DFT results

| compound | space group | theory | G [GPa] | elastic modulus (E) [GPa] |
|---|---|---|---|---|
| triclinic Cs4Mo4NS8O31 | P1 | r2SCAN+U | 19 | 47 |